Relaxed structures from a DFT study of Ge on Si's site at the C core of the 90° Shockley partial in SiC (F-43m)

They can include metastable forms and reference structures, such as a clean host or a free molecule. Learned potentials proposed many of the starting structures, and made any amorphous part.

The defect in the dipole's cell (C288GeSi287), relaxed in r2SCAN:
576
Lattice="15.0888 -15.1411 0.0158 16.9147 15.1411 -0.0209 0 0 12.3218" pbc="T T T"
Si 17.458 -12.285 0.011
C 12.054 -10.413 0.011
Si 13.837 -9.777 0.01
C 8.442 -7.875 0.015
C 13.824 -7.882 0.007
Si 15.608 -7.254 0.006
C 15.645 -5.363 0.005
C 20.926 -5.384 0.005
Si 22.698 -4.79 0.022
Si 6.601 -4.693 0.011
Si 17.432 -4.734 0.003
C 22.748 -2.906 0.022
C 27.848 -2.925 0.001
C 6.525 -2.802 0.006
C 17.538 -2.845 0
Si 2.876 -2.196 0.011
Si 14.034 -2.197 0.002
C 2.619 -0.308 0.031
C 14.294 -0.314 0.003
Si 0.816 0.321 0.002
Si 6.051 0.361 0.017
C 16.278 2.211 -0.002
C 27.267 2.159 0.007
Si 18.08 2.842 -0.006
Si 29.043 2.831 -0.005
Si 12.824 2.898 0
C 18.154 4.733 0
C 23.549 4.684 0.028
C 12.867 4.764 0.005
Si 25.35 5.339 0.002
Si 14.63 5.377 0.003
Si 19.95 5.355 0.005
C 9.34 7.24 -0.003
C 14.637 7.254 0.006
C 19.967 7.253 0.002
Si 11.104 7.85 0.019
Si 16.401 7.886 -0.001
Si 21.756 7.889 0.007
C 11.082 9.712 0.046
C 16.365 9.772 -0.005
C 21.731 9.79 -0.004
Si 12.829 10.35 0.002
Si 18.128 10.408 -0.008
C 18.032 12.297 -0.016
Si 14.471 12.904 -0.017
Si 10.914 0.501 0.138
Si 23.544 2.757 0.064
Si 24.514 -2.33 0.166
C 25.042 -0.508 0.59
C 26.561 -0.528 1.244
Si 8.814 0.505 1.166
C 9.41 -2.73 1.449
C 13.051 -12.935 1.549
C 14.739 -10.405 1.549
C 20.031 -10.368 1.53
Si 16.507 -9.771 1.547
C 11.131 -7.881 1.547
C 16.492 -7.884 1.545
C 21.775 -7.884 1.537
Si 12.931 -7.25 1.548
Si 18.262 -7.251 1.544
Si 23.546 -7.296 1.55
C 18.292 -5.369 1.543
C 7.55 -5.294 1.547
C 12.967 -5.35 1.547
Si 20.067 -4.755 1.545
Si 9.368 -4.658 1.508
Si 14.773 -4.728 1.546
C 20.149 -2.87 1.539
C 14.879 -2.836 1.548
Si 26.96 -2.342 1.542
Si 11.338 -2.15 1.526
Si 16.696 -2.204 1.539
C 22.17 -0.383 1.489
C 16.936 -0.318 1.526
Si 18.761 0.311 1.498
Si 30.187 0.311 1.509
C 3.261 2.228 1.533
C 13.648 2.22 1.541
C 18.961 2.199 1.528
C 8.449 2.319 1.466
Si 26.265 2.749 1.547
Si 15.425 2.85 1.54
Si 20.795 2.805 1.533
Si 4.983 2.903 1.516
Si 10.2 2.947 1.524
C 15.496 4.736 1.542
C 20.847 4.71 1.543
C 26.241 4.682 1.535
C 10.22 4.795 1.538
Si 6.697 5.401 1.507
Si 11.989 5.38 1.544
Si 17.275 5.368 1.541
C 17.291 7.259 1.541
C 22.668 7.254 1.549
Si 13.748 7.872 1.547
Si 19.071 7.891 1.54
C 13.714 9.749 1.548
C 19.041 9.787 1.536
Si 15.465 10.392 1.535
Si 20.821 10.431 1.535
C 15.375 12.275 1.521
Si 17.112 12.929 1.522
C 16.897 14.82 1.514
Si 14.815 -12.295 1.551
Si 11.132 -9.796 1.551
Si 7.545 -7.227 1.559
C 23.541 -5.449 1.558
Si 25.29 -4.842 1.624
C 3.825 -2.813 1.555
Si 21.923 -2.274 1.553
Si 5.611 -2.144 1.568
C 5.337 -0.257 1.613
C 11.757 -0.299 1.589
Si 3.482 0.343 1.563
Si 13.5 0.329 1.558
Si 22.654 5.33 1.567
C 11.989 7.243 1.556
C 25.258 -3.001 1.712
C 24.386 2.108 1.656
Si 23.919 0.23 1.865
C 9.092 -0.276 2.893
Ge 27.399 0.273 2.946
Si 8.601 -2.103 3.021
C 29.342 -0.354 3.017
Si 21.34 0.268 3.018
Si 7.578 2.947 3.014
C 7.58 4.801 3.042
C 15.715 -12.927 3.089
Si 17.465 -12.287 3.093
C 12.056 -10.408 3.089
C 17.395 -10.403 3.087
Si 13.838 -9.775 3.088
Si 19.15 -9.761 3.081
C 8.442 -7.879 3.096
C 13.826 -7.882 3.086
C 19.132 -7.889 3.082
Si 15.61 -7.254 3.085
Si 20.895 -7.275 3.08
Si 10.237 -7.227 3.084
C 15.647 -5.365 3.084
C 20.903 -5.418 3.085
C 10.257 -5.299 3.071
Si 22.669 -4.848 3.091
Si 12.081 -4.702 3.087
Si 17.432 -4.735 3.083
Si 6.652 -4.635 3.093
C 22.675 -3.021 3.089
C 27.848 -2.894 3.099
C 12.165 -2.804 3.096
C 17.535 -2.848 3.08
C 6.646 -2.668 3.092
Si 2.868 -2.198 3.089
Si 14.024 -2.19 3.09
Si 19.325 -2.224 3.077
C 2.626 -0.307 3.088
C 14.296 -0.307 3.111
C 19.546 -0.336 3.056
Si 0.826 0.322 3.071
Si 10.864 0.347 3.091
Si 16.104 0.323 3.085
C 11.015 2.237 3.059
C 16.285 2.212 3.078
C 21.658 2.156 3.096
C 27.238 2.24 3.068
C 5.823 2.351 3.068
Si 18.087 2.841 3.073
Si 29.038 2.838 3.062
Si 12.79 2.854 3.076
C 12.847 4.735 3.083
C 18.159 4.735 3.078
C 23.546 4.683 3.129
Si 25.351 5.335 3.087
Si 9.343 5.399 3.073
Si 14.619 5.362 3.082
Si 19.957 5.358 3.082
C 14.629 7.244 3.085
C 9.339 7.252 3.082
C 19.977 7.264 3.08
Si 11.108 7.846 3.101
Si 16.397 7.881 3.081
Si 21.772 7.906 3.085
C 11.091 9.699 3.128
C 16.361 9.768 3.077
C 21.763 9.83 3.076
Si 12.827 10.361 3.093
Si 18.125 10.406 3.074
C 18.027 12.295 3.065
Si 14.476 12.907 3.056
Si 6.014 0.501 3.215
Si 23.533 2.757 3.186
Si 24.357 -2.351 3.267
C 23.846 -0.514 3.732
Si 8.107 0.51 4.251
C 22.304 -0.503 4.404
C 8.438 2.32 4.549
C 13.038 -12.937 4.623
Si 14.809 -12.3 4.628
C 14.735 -10.408 4.629
C 20.03 -10.364 4.63
Si 11.15 -9.774 4.631
Si 16.505 -9.774 4.627
C 11.14 -7.868 4.624
C 16.489 -7.887 4.626
C 21.778 -7.882 4.621
Si 18.259 -7.255 4.623
Si 23.547 -7.285 4.637
Si 7.543 -7.228 4.638
Si 12.936 -7.245 4.625
C 18.287 -5.376 4.624
C 23.543 -5.431 4.644
C 7.549 -5.298 4.633
C 12.972 -5.35 4.622
Si 20.061 -4.768 4.623
Si 9.365 -4.661 4.623
Si 14.776 -4.729 4.624
C 20.135 -2.894 4.62
C 3.808 -2.832 4.624
C 14.886 -2.84 4.624
C 9.403 -2.733 4.619
Si 21.906 -2.33 4.611
Si 26.956 -2.279 4.639
Si 16.698 -2.204 4.621
Si 5.576 -2.145 4.628
C 26.715 -0.399 4.595
C 16.939 -0.319 4.621
Si 3.42 0.335 4.647
Si 13.436 0.34 4.647
Si 18.741 0.314 4.602
Si 30.168 0.31 4.578
C 3.254 2.229 4.622
C 13.636 2.221 4.62
C 18.949 2.205 4.617
Si 15.423 2.846 4.617
Si 20.775 2.819 4.621
Si 26.334 2.824 4.646
Si 4.979 2.909 4.62
Si 10.194 2.901 4.598
C 15.493 4.734 4.621
C 20.84 4.72 4.627
C 26.276 4.724 4.627
C 10.216 4.767 4.609
Si 22.647 5.342 4.649
Si 6.699 5.399 4.593
Si 11.984 5.37 4.626
Si 17.275 5.364 4.619
C 11.987 7.235 4.638
C 17.29 7.255 4.62
C 22.664 7.26 4.63
Si 13.748 7.867 4.626
Si 19.07 7.886 4.62
C 13.716 9.742 4.627
C 19.037 9.78 4.614
Si 15.464 10.393 4.617
Si 20.815 10.422 4.614
C 15.373 12.28 4.605
Si 17.113 12.93 4.603
C 16.899 14.823 4.589
Si 25.3 -4.83 4.684
C 25.275 -2.981 4.741
Si 11.295 -2.153 4.651
C 5.164 -0.283 4.682
C 11.575 -0.269 4.694
C 24.557 2.142 4.744
Si 24.98 0.255 4.967
C 7.826 -0.284 5.961
Si 21.511 0.259 6.048
Si 8.32 -2.137 6.093
C 19.632 -0.339 6.102
C 29.363 -0.339 6.128
Si 27.568 0.265 6.094
C 21.689 2.158 6.138
C 5.874 2.256 6.145
Si 7.588 2.934 6.102
C 7.579 4.789 6.128
Si 9.344 5.386 6.147
C 18.032 12.297 6.147
Si 14.471 12.906 6.144
C 15.709 -12.926 6.171
Si 17.459 -12.285 6.173
C 12.054 -10.412 6.171
C 17.395 -10.397 6.168
Si 13.837 -9.777 6.171
Si 19.148 -9.743 6.163
C 8.442 -7.875 6.179
C 13.824 -7.882 6.167
C 19.137 -7.87 6.163
Si 15.609 -7.254 6.167
Si 20.906 -7.256 6.162
Si 10.241 -7.236 6.165
C 15.645 -5.363 6.166
C 20.927 -5.382 6.167
C 10.272 -5.325 6.151
Si 22.7 -4.788 6.183
Si 6.601 -4.693 6.172
Si 12.091 -4.713 6.162
Si 17.432 -4.734 6.164
C 22.751 -2.902 6.185
C 27.847 -2.921 6.171
C 6.525 -2.802 6.167
C 12.195 -2.822 6.161
C 17.538 -2.845 6.161
Si 2.876 -2.196 6.173
Si 14.033 -2.197 6.163
Si 19.336 -2.222 6.152
C 2.619 -0.308 6.195
C 14.294 -0.314 6.164
Si 0.816 0.321 6.168
Si 16.093 0.323 6.152
Si 6.051 0.361 6.178
C 16.278 2.211 6.158
C 27.268 2.161 6.168
C 11.071 2.346 6.153
Si 18.079 2.842 6.155
Si 23.543 2.758 6.227
Si 29.044 2.832 6.155
Si 12.824 2.898 6.16
C 18.154 4.733 6.161
C 23.548 4.685 6.19
C 12.867 4.764 6.166
Si 25.35 5.339 6.168
Si 14.63 5.377 6.163
Si 19.95 5.355 6.165
C 9.34 7.24 6.158
C 14.637 7.255 6.166
C 19.967 7.253 6.163
Si 11.104 7.85 6.18
Si 16.401 7.886 6.161
Si 21.756 7.889 6.168
C 11.082 9.712 6.208
C 16.365 9.773 6.158
C 21.731 9.79 6.157
Si 12.828 10.352 6.167
Si 18.128 10.408 6.154
Si 24.521 -2.327 6.333
Si 10.914 0.501 6.299
C 25.05 -0.503 6.777
Si 8.814 0.505 7.327
C 26.588 -0.494 7.484
C 9.41 -2.731 7.61
C 22.167 -0.382 7.649
C 8.449 2.319 7.627
C 13.053 -12.934 7.708
Si 14.815 -12.295 7.712
C 14.738 -10.405 7.71
C 20.031 -10.367 7.691
Si 11.131 -9.802 7.713
Si 16.506 -9.771 7.708
C 11.13 -7.884 7.708
C 16.491 -7.885 7.706
C 21.776 -7.883 7.698
Si 12.93 -7.252 7.709
Si 18.262 -7.251 7.705
Si 23.547 -7.295 7.711
Si 7.544 -7.227 7.721
C 12.967 -5.351 7.708
C 18.292 -5.369 7.704
C 23.542 -5.447 7.719
C 7.55 -5.294 7.709
Si 20.067 -4.754 7.706
Si 9.367 -4.659 7.669
Si 14.772 -4.729 7.707
C 20.148 -2.87 7.7
C 3.825 -2.813 7.717
C 14.879 -2.836 7.708
Si 21.923 -2.273 7.714
Si 26.965 -2.331 7.717
Si 11.338 -2.15 7.687
Si 16.696 -2.204 7.7
Si 5.611 -2.143 7.729
C 11.756 -0.299 7.75
C 16.935 -0.318 7.687
Si 3.482 0.343 7.726
Si 13.5 0.329 7.719
Si 18.76 0.311 7.659
Si 30.175 0.312 7.674
C 3.261 2.229 7.695
C 13.648 2.22 7.702
C 18.96 2.199 7.689
Si 26.268 2.73 7.714
Si 15.425 2.85 7.701
Si 20.794 2.805 7.694
Si 4.983 2.903 7.677
Si 10.2 2.946 7.685
C 15.496 4.736 7.703
C 20.846 4.71 7.704
C 26.243 4.67 7.701
C 10.22 4.795 7.699
Si 22.653 5.331 7.729
Si 6.697 5.401 7.668
Si 11.989 5.38 7.705
Si 17.275 5.368 7.702
C 11.989 7.242 7.717
C 17.291 7.258 7.702
C 22.667 7.254 7.71
Si 13.748 7.871 7.708
Si 19.071 7.891 7.701
C 13.715 9.747 7.71
C 19.042 9.787 7.697
Si 15.464 10.394 7.697
Si 20.821 10.431 7.696
C 15.372 12.28 7.685
Si 17.11 12.93 7.685
C 16.889 14.821 7.681
Si 25.292 -4.841 7.786
C 5.337 -0.257 7.774
C 24.382 2.108 7.818
C 25.263 -2.998 7.876
Si 23.914 0.232 8.034
C 9.092 -0.276 9.054
Si 27.399 0.265 9.121
C 17.395 -10.402 9.248
Si 13.834 -9.782 9.249
Si 19.15 -9.761 9.242
C 13.823 -7.886 9.247
C 19.132 -7.889 9.243
Si 15.608 -7.256 9.246
Si 20.895 -7.275 9.241
Si 10.237 -7.229 9.245
C 15.646 -5.366 9.245
C 20.903 -5.418 9.245
C 10.257 -5.301 9.232
Si 12.081 -4.703 9.248
Si 17.431 -4.736 9.244
C 22.675 -3.021 9.249
C 17.534 -2.848 9.241
Si 2.868 -2.198 9.25
Si 19.324 -2.224 9.238
Si 8.601 -2.103 9.182
C 2.624 -0.307 9.249
C 19.545 -0.336 9.217
C 29.278 -0.336 9.173
Si 0.823 0.323 9.232
Si 16.104 0.323 9.246
Si 21.338 0.268 9.179
C 11.015 2.237 9.22
C 16.285 2.212 9.239
C 27.243 2.165 9.226
C 5.823 2.351 9.229
Si 18.086 2.84 9.234
Si 29.032 2.82 9.222
Si 7.578 2.947 9.175
Si 12.79 2.854 9.237
C 12.847 4.734 9.244
C 18.159 4.735 9.239
C 7.58 4.801 9.203
Si 25.351 5.331 9.248
Si 9.343 5.399 9.234
Si 14.619 5.362 9.242
Si 19.956 5.358 9.243
C 14.63 7.243 9.245
C 9.339 7.251 9.243
C 19.977 7.264 9.241
Si 16.397 7.881 9.241
Si 21.771 7.906 9.246
C 16.361 9.769 9.237
C 21.763 9.83 9.237
Si 18.125 10.406 9.235
C 18.026 12.295 9.226
Si 14.465 12.916 9.217
C 15.715 -12.926 9.251
Si 17.465 -12.286 9.254
C 12.05 -10.421 9.25
C 8.442 -7.881 9.257
Si 22.669 -4.847 9.252
Si 6.652 -4.635 9.254
C 27.849 -2.905 9.263
C 12.165 -2.804 9.257
C 6.646 -2.668 9.253
Si 14.024 -2.191 9.251
C 14.296 -0.307 9.272
Si 10.864 0.347 9.252
C 21.657 2.157 9.257
Si 23.532 2.759 9.346
C 23.545 4.683 9.289
Si 11.108 7.845 9.263
C 11.091 9.697 9.29
Si 12.828 10.356 9.255
Si 24.356 -2.349 9.426
Si 6.015 0.501 9.376
C 23.84 -0.514 9.888
Si 8.107 0.511 10.412
C 22.302 -0.504 10.565
C 26.729 -0.381 10.697
Si 30.153 0.308 10.733
C 8.438 2.321 10.71
C 16.889 14.824 10.746
C 13.038 -12.939 10.785
Si 14.808 -12.301 10.789
C 14.734 -10.409 10.79
C 20.03 -10.364 10.791
Si 11.149 -9.779 10.791
Si 16.504 -9.775 10.788
C 11.14 -7.871 10.784
C 16.488 -7.888 10.787
C 21.778 -7.881 10.782
Si 18.259 -7.256 10.783
Si 23.547 -7.285 10.798
Si 7.543 -7.228 10.797
Si 12.936 -7.247 10.786
C 12.972 -5.351 10.783
C 18.287 -5.377 10.784
C 23.544 -5.43 10.805
C 7.549 -5.298 10.793
Si 20.06 -4.768 10.783
Si 25.301 -4.828 10.844
Si 9.365 -4.661 10.784
Si 14.775 -4.729 10.785
C 20.134 -2.894 10.781
C 3.808 -2.832 10.784
C 14.885 -2.841 10.785
C 9.403 -2.733 10.78
Si 21.905 -2.331 10.771
Si 26.959 -2.274 10.79
Si 11.295 -2.153 10.812
Si 16.698 -2.205 10.782
Si 5.576 -2.144 10.789
C 5.165 -0.282 10.842
C 16.939 -0.319 10.782
Si 3.421 0.335 10.807
Si 13.436 0.34 10.808
Si 18.741 0.314 10.764
C 3.254 2.229 10.783
C 13.636 2.221 10.781
C 18.948 2.204 10.778
Si 15.423 2.846 10.778
Si 20.775 2.819 10.782
Si 26.338 2.809 10.798
Si 4.979 2.909 10.781
Si 10.194 2.901 10.759
C 15.493 4.734 10.782
C 20.839 4.72 10.788
C 26.278 4.714 10.783
C 10.216 4.766 10.769
Si 22.647 5.342 10.81
Si 6.699 5.399 10.754
Si 11.984 5.369 10.787
Si 17.275 5.364 10.78
C 11.987 7.234 10.799
C 17.29 7.254 10.78
C 22.664 7.26 10.791
Si 13.748 7.865 10.787
Si 19.07 7.886 10.781
C 13.718 9.738 10.787
C 19.038 9.78 10.774
Si 15.463 10.395 10.776
Si 20.816 10.422 10.775
C 15.37 12.285 10.763
Si 17.111 12.931 10.763
C 25.276 -2.976 10.899
C 11.575 -0.268 10.855
C 24.556 2.142 10.9
Si 24.982 0.257 11.106
C 7.826 -0.283 12.122
Si 21.512 0.259 12.209
Si 27.564 0.264 12.224
C 15.709 -12.927 12.332
C 17.395 -10.398 12.329
Si 19.148 -9.744 12.324
C 19.137 -7.87 12.324
Si 20.906 -7.256 12.322
Si 10.241 -7.236 12.325
C 10.272 -5.325 12.312
Si 12.091 -4.713 12.323
C 12.195 -2.822 12.322
Si 19.336 -2.222 12.313
Si 8.32 -2.137 12.254
C 19.633 -0.339 12.263
C 29.359 -0.341 12.291
Si 16.093 0.323 12.313
C 21.69 2.157 12.298
C 5.874 2.256 12.305
C 11.071 2.346 12.314
Si 7.588 2.934 12.263
C 7.579 4.789 12.289
Si 9.344 5.386 12.308
